P substituting for one Si atom at a depth of 0.4 Å in Sc-terminated ScSi(010), axes c < a < b | RPBE on rescaled rev-vdW-DF2 geometries (remark: the same calculation in rev-vdW-DF2 missed its lab check on pure metals) | substitutional impurity formation energy (μ_P set by gaseous PH3 minus 3/2 H2, μ_Si by bulk solid Si): -0.32 eV
Bi_Ta in a-Ir45Ta55, mean value over the sites sampled | RPBE on r2SCAN geometries (remark: not checked against measurements; a learned potential made the glass; only 2 sites gave a value) | substitution energy relative to bulk Bi and bulk Ta: 2.64 eV
Cu(100) slab with a single Pd-for-Cu substitution at 1.8 Å depth | RPBE on rescaled rev-vdW-DF2 geometries (remark: the same calculation in rev-vdW-DF2 missed its lab check on pure metals) | energy to replace one copper atom with palladium using the elemental solids as reservoirs: -0.37 eV | impurity segregation energy, E(this site) − E(same site type 5.4 Å deep): 0.04 eV
Ta in place of one Mo atom 0.7 Å below the Mo(111) surface | BEEF-vdW on rescaled rev-vdW-DF2 geometries (remark: the same calculation in rev-vdW-DF2 missed its lab check on pure metals) | energy to replace one molybdenum atom with tantalum using the elemental solids as reservoirs: -0.17 eV | impurity segregation energy, E(this site) − E(same site type 5.2 Å deep): 0.20 eV
Mo in place of one Al atom 2.9 Å below the Al-terminated NiAl(100) surface | r2SCAN+rVV10 on rescaled rev-vdW-DF2 geometries (remark: the same calculation in rev-vdW-DF2 missed its lab check on pure metals; the clean slab may be magnetic) | energy to replace one aluminum atom with molybdenum using the elemental solids as reservoirs: 2.42 eV
Si/Ti-terminated (131) surface of C54-type TiSi2 containing one Ge-on-Ti point defect 0.6 Å deep, cell edges a₀ < b₀ < c₀, Ge sits off the site in the optimized structure | r2SCAN+rVV10 on rescaled rev-vdW-DF2 geometries (remark: the same calculation in rev-vdW-DF2 missed its lab check on pure metals) | energy to replace one titanium atom with germanium using the elemental solids as reservoirs: 2.98 eV | impurity segregation energy, E(this site) − E(same site type 4.6 Å deep): -1.38 eV
Ge on Zr's site in amorphous ZrB2, mean over sites | RPBE on r2SCAN geometries (remark: not checked against measurements; a learned potential made the glass) | substitution energy relative to bulk Ge and bulk Zr: 3.04 eV
single Ir-for-Al substitution in the surface plane of RuAl(110) with mixed Al/Ru termination | RPBE on rescaled rev-vdW-DF2 geometries (remark: the same calculation in rev-vdW-DF2 missed its lab check on pure metals) | energy to replace one aluminum atom with iridium using the elemental solids as reservoirs: 1.72 eV | impurity segregation energy, E(this site) − E(same site type 4.2 Å deep): -0.28 eV